1. intermetallic CoAuSn2 in No. 164: PBE formation enthalpy 0.00 eV atom⁻¹
2. hafnium zirconium niobium nitride (Hf4Zr2NbN7) in No. 12: LDA (remark: doubtful: it includes the strain energy of another functional's geometry) formation enthalpy -2.11 eV atom⁻¹
3. Mg5Fe2Ge5 in Cmcm: PBE formation enthalpy -0.13 eV atom⁻¹
4. Li3Hg2SbO6 in No. 12: LDA formation enthalpy -1.56 eV atom⁻¹
5. Cu2NBr in No. 5: TPSS (remark: doubtful: it includes the strain energy of another functional's geometry) formation enthalpy 0.41 eV atom⁻¹
6. calcium bismuth tantalum oxide (Ca2BiTaO6) in No. 87: PBE formation enthalpy -2.46 eV atom⁻¹
7. InSbTe4 in No. 65: r2SCAN formation enthalpy 0.07 eV atom⁻¹
8. Zr2As3PS12 in No. 6: r2SCAN formation enthalpy -0.64 eV atom⁻¹
9. ruthenium cobalt platinum silicide (RuCoPtSi6) in No. 44: PBEsol (remark: doubtful: it includes the strain energy of another functional's geometry) formation enthalpy -0.47 eV atom⁻¹
10. Ru2PS2Br in No. 4: PBEsol (remark: doubtful: it includes the strain energy of another functional's geometry) formation enthalpy -0.46 eV atom⁻¹
11. cobalt ferrite in No. 227: WC (remark: doubtful: it includes the strain energy of another functional's geometry) formation enthalpy -1.26 eV atom⁻¹; vs observed: formation enthalpy = -1089 kJ/mol (298 K)
12. Au2NiAg in F-43m: PBE formation enthalpy 0.12 eV atom⁻¹